[DFT-PBE] MnFe₆ (space group #12) (remark: doubtful): electronic density of states near the Fermi level (within about 0.2 eV) = 1.260 states/eV per atom, spin polarization near the Fermi level = 7.41 %, maximum site-projected spin moment = 1.794 μB
[PBE+U] Ti₂CO (space group #166), (112̄0) facet, thickness t = 9.0 Å: electronic density of states near the Fermi level (within about 0.2 eV) = 0.358 states/eV per atom
[PW91] wilkmanite (Ni₃Se₄) (space group #12), (0 0 1) facet, thickness t = 5.3 Å: electronic density of states near the Fermi level (within about 0.2 eV) = 0.972 states/eV per atom
[DFT-PBEsol] TaNbAsP (space group #44), (0 1 0) facet, thickness t = 5.1 Å: electronic density of states near the Fermi level (within about 0.2 eV) = 0.990 states/eV per atom
[DFT-PBEsol] Ag₃Cd (space group #58), (1 0 0) facet, thickness t = 10.0 Å: electronic density of states near the Fermi level (within about 0.2 eV) = 0.393 states/eV per atom
[WC] cubic NbC: electronic density of states near the Fermi level (within about 0.2 eV) = 0.361 states/eV per atom, mean Fermi velocity ⟨v_F⟩ = 8.168 10⁵ m/s
[DFT (LDA)] WC-type MoN (space group #187), (112̄0) facet, thickness t = 8.5 Å: electronic density of states near the Fermi level (within about 0.2 eV) = 0.618 states/eV per atom
[DFT-PBE] ZrMoN2 (space group P-6m2): electronic density of states near the Fermi level (within about 0.2 eV) = 0.257 states/eV per atom, mean Fermi velocity ⟨v_F⟩ = 2.381 10⁵ m/s
[DFT (r2SCAN)] LaCuSbO (space group P4/nmm), (100) surface, 6.1 Å film: electronic density of states near the Fermi level (within about 0.2 eV) = 0.102 states/eV per atom
[DFT-PBEsol] Li2AgSn (space group F-43m), (110) surface, 9.3 Å film: electronic density of states near the Fermi level (within about 0.2 eV) = 0.404 states/eV per atom
[PBE+SOC] AlIr (space group #166), (112̄0) facet, thickness t = 4.2 Å (remark: doubtful): electronic density of states near the Fermi level (within about 0.2 eV) = 0.918 states/eV per atom
[DFT (LDA)] NbMo (space group #65), (0 1 0) facet, thickness t = 9.1 Å: electronic density of states near the Fermi level (within about 0.2 eV) = 0.905 states/eV per atom
[DFT-PBE] Mn₃Ir (space group #194), (0001) facet, thickness t = 6.1 Å (remark: doubtful): electronic density of states near the Fermi level (within about 0.2 eV) = 1.725 states/eV per atom
[DFT-PBEsol] HfTi₂, (100) surface slab, ~7 Å thick ({111} of the parent cubic lattice), outermost Ti replaced by Nb: electronic density of states near the Fermi level (within about 0.2 eV) = 1.509 states/eV per atom
[DFT-PBEsol] NbSi2C3 (space group P3m1), (11-20) surface, 9.4 Å film: electronic density of states near the Fermi level (within about 0.2 eV) = 0.263 states/eV per atom
[revPBE] Pd2Zn (space group Pnma), (010) surface, 8.4 Å film (remark: doubtful): electronic density of states near the Fermi level (within about 0.2 eV) = 0.324 states/eV per atom
[DFT-PBEsol] CaF2-type PtAl₂: electronic density of states near the Fermi level (within about 0.2 eV) = 0.393 states/eV per atom, mean Fermi velocity ⟨v_F⟩ = 9.889 10⁵ m/s
[PBE+rVV10L] MoReS₂Te₂ (space group #8), free-standing 2D crystal, number of layers: 2: electronic density of states near the Fermi level (within about 0.2 eV) = 0.429 states/eV per atom
[DFT-PBEsol] Ti₅VN₆ (space group #12), (1 0 0) facet, thickness t = 12.6 Å: electronic density of states near the Fermi level (within about 0.2 eV) = 0.449 states/eV per atom
[DFT-PBEsol] Pb, (0001) surface slab, slab thickness of about 15 Å: electronic density of states near the Fermi level (within about 0.2 eV) = 0.658 states/eV per atom
[DFT (r2SCAN)] hexagonal close-packed Pd, (0001) facet, thickness t = 9.1 Å: electronic density of states near the Fermi level (within about 0.2 eV) = 2.055 states/eV per atom
[DFT-PBEsol] ZnPbNP (space group #156), (112̄0) facet, thickness t = 7.5 Å: electronic density of states near the Fermi level (within about 0.2 eV) = 0.171 states/eV per atom
[PBE+D3(BJ)] Pt3Se5S (space group R3) (remark: doubtful): electronic density of states near the Fermi level (within about 0.2 eV) = 0.211 states/eV per atom
[WC] MnVO₄ (space group #31), (1 0 0) facet, thickness t = 7.2 Å: electronic density of states near the Fermi level (within about 0.2 eV) = 0.194 states/eV per atom, spin polarization near the Fermi level = 95.16 %, maximum site-projected spin moment = 3.699 μB
[DFT-PBEsol] Co5Ni (space group P2/m), (001) surface, 18.0 Å film: electronic density of states near the Fermi level (within about 0.2 eV) = 1.123 states/eV per atom, spin polarization near the Fermi level = -72.30 %, maximum site-projected spin moment = 1.727 μB
[SCC-DFTB (tight binding)] 4H-Ag (space group #194): electronic density of states near the Fermi level (within about 0.2 eV) = 0.337 states/eV per atom, mean Fermi velocity ⟨v_F⟩ = 11.56 10⁵ m/s
[r2SCAN+rVV10] Fe₂S₃ (space group #167), (0001) facet, thickness t = 9.1 Å (remark: doubtful): electronic density of states near the Fermi level (within about 0.2 eV) = 1.023 states/eV per atom
[DFT-PBE] B2 NiAl (space group Pm-3m), (110) surface, 8.2 Å film: electronic density of states near the Fermi level (within about 0.2 eV) = 0.512 states/eV per atom
[DFT (r2SCAN)] Ga₂AsI (space group #8), free-standing 2D crystal, number of layers: 2: electronic density of states near the Fermi level (within about 0.2 eV) = 0.118 states/eV per atom
[DFT (LDA)] C54 TiSi₂, (0 1 0) facet, thickness t = 4.1 Å: electronic density of states near the Fermi level (within about 0.2 eV) = 0.755 states/eV per atom
[WC] Hf₃C₂N (space group #139), (0 0 1) facet, thickness t = 20.6 Å: electronic density of states near the Fermi level (within about 0.2 eV) = 0.181 states/eV per atom
[DFT-PBE] HfPtGe₂ (space group #31), (1 0 0) facet, thickness t = 3.9 Å (remark: doubtful): electronic density of states near the Fermi level (within about 0.2 eV) = 0.426 states/eV per atom